DFT results

Nb₂WMo₂ [No. 63]
functional: r²SCAN
spectral width of the indefinite-permittivity range: 0.00 eV
average interband contribution to Im(ε) in the 800–2500 nm range: 39

MoPd₂Zn [No. 123]
functional: r²SCAN
spectral width of the indefinite-permittivity range: 0.00 eV
average interband contribution to Im(ε) in the 800–2500 nm range: 64

SrMg11Ni [C2/m]
functional: r²SCAN
spectral width of the indefinite-permittivity range: 0.00 eV
average interband contribution to Im(ε) in the 800–2500 nm range: 50

ZrMnAl₅ [No. 123]
functional: r²SCAN
spectral width of the indefinite-permittivity range: 0.00 eV
average interband contribution to Im(ε) in the 800–2500 nm range: 40

Ca₂TaIr₄Ga₃ [No. 115]
functional: r²SCAN
spectral width of the indefinite-permittivity range: 0.00 eV
average interband contribution to Im(ε) in the 800–2500 nm range: 30

Hf₄ZnC₂P [No. 187]
functional: r²SCAN
spectral width of the indefinite-permittivity range: 0.03 eV
average interband contribution to Im(ε) in the 800–2500 nm range: 27

Mg₂Co₅GaB₂ [No. 127]
functional: r²SCAN
spectral width of the indefinite-permittivity range: 0.00 eV
average interband contribution to Im(ε) in the 800–2500 nm range: 27

WPd₆Au [No. 123]
functional: r²SCAN
spectral width of the indefinite-permittivity range: 0.00 eV
average interband contribution to Im(ε) in the 800–2500 nm range: 53

Ta₃Nb₂W₃ [No. 71]
functional: r²SCAN
spectral width of the indefinite-permittivity range: 0.00 eV
average interband contribution to Im(ε) in the 800–2500 nm range: 32

LaAu₂Ga₂ [No. 139]
functional: r²SCAN
spectral width of the indefinite-permittivity range: 0.00 eV
average interband contribution to Im(ε) in the 800–2500 nm range: 28

La₃Au₄Al₂ [No. 12]
functional: r²SCAN
spectral width of the indefinite-permittivity range: 0.00 eV
average interband contribution to Im(ε) in the 800–2500 nm range: 42

Y₂RhPd₃Ge₄ [No. 115]
functional: r²SCAN
spectral width of the indefinite-permittivity range: 0.00 eV
average interband contribution to Im(ε) in the 800–2500 nm range: 28

SrAg₅Ga₂ [No. 71]
functional: r²SCAN
spectral width of the indefinite-permittivity range: 0.00 eV
average interband contribution to Im(ε) in the 800–2500 nm range: 37

La₂IrAuC [No. 123]
functional: r²SCAN
spectral width of the indefinite-permittivity range: 0.00 eV
average interband contribution to Im(ε) in the 800–2500 nm range: 21

CaYRh₂Zn [No. 44]
functional: r²SCAN
spectral width of the indefinite-permittivity range: 0.00 eV
average interband contribution to Im(ε) in the 800–2500 nm range: 27

LaPd₂Al₂ [No. 139]
functional: r²SCAN
spectral width of the indefinite-permittivity range: 0.00 eV
average interband contribution to Im(ε) in the 800–2500 nm range: 37

La₂Ag₃Zn₄In [No. 115]
functional: r²SCAN
spectral width of the indefinite-permittivity range: 0.00 eV
average interband contribution to Im(ε) in the 800–2500 nm range: 40

CaMgAg4In2 [R-3m]
functional: r²SCAN
spectral width of the indefinite-permittivity range: 0.00 eV
average interband contribution to Im(ε) in the 800–2500 nm range: 28

ScPdGa₅ [No. 123]
functional: r²SCAN
spectral width of the indefinite-permittivity range: 0.00 eV
average interband contribution to Im(ε) in the 800–2500 nm range: 29

Nb₄AuC₂Se [No. 187]
functional: r²SCAN
spectral width of the indefinite-permittivity range: 0.00 eV
average interband contribution to Im(ε) in the 800–2500 nm range: 52

LaNiIn4 [Cmcm]
functional: r²SCAN
spectral width of the indefinite-permittivity range: 0.00 eV
average interband contribution to Im(ε) in the 800–2500 nm range: 45

BaRh₂Sn₂ [No. 70]
functional: r²SCAN
spectral width of the indefinite-permittivity range: 0.00 eV
average interband contribution to Im(ε) in the 800–2500 nm range: 25

HfV₅Mo₆ [No. 71]
functional: r²SCAN
spectral width of the indefinite-permittivity range: 0.00 eV
average interband contribution to Im(ε) in the 800–2500 nm range: 40

ScNiRhIr [No. 47]
functional: r²SCAN
spectral width of the indefinite-permittivity range: 0.00 eV
average interband contribution to Im(ε) in the 800–2500 nm range: 55

Rh₂PtGa₂ [No. 164]
functional: r²SCAN
spectral width of the indefinite-permittivity range: 0.00 eV
average interband contribution to Im(ε) in the 800–2500 nm range: 21

Ba2NiPd3Sn4 [P-4m2]
functional: r²SCAN
spectral width of the indefinite-permittivity range: 0.00 eV
average interband contribution to Im(ε) in the 800–2500 nm range: 35

PtTe5 [C2/m]
functional: r2SCAN+rVV10
spectral width of the indefinite-permittivity range: 0.00 eV
average interband contribution to Im(ε) in the 800–2500 nm range: 80

Sc₃Au₁₁ [No. 71]
functional: r²SCAN
spectral width of the indefinite-permittivity range: 0.00 eV
average interband contribution to Im(ε) in the 800–2500 nm range: 45

CaZn4Al2 [I4/mmm]
functional: r²SCAN
spectral width of the indefinite-permittivity range: 0.00 eV
average interband contribution to Im(ε) in the 800–2500 nm range: 55

Mg8Pt2Au [Immm]
functional: r²SCAN
spectral width of the indefinite-permittivity range: 0.00 eV
average interband contribution to Im(ε) in the 800–2500 nm range: 45

Ag₅In₂Ga₂ [No. 12]
functional: r²SCAN
spectral width of the indefinite-permittivity range: 0.00 eV
average interband contribution to Im(ε) in the 800–2500 nm range: 50

Ca₂In₃Ge₂ [No. 65]
functional: r²SCAN
spectral width of the indefinite-permittivity range: 0.00 eV
average interband contribution to Im(ε) in the 800–2500 nm range: 41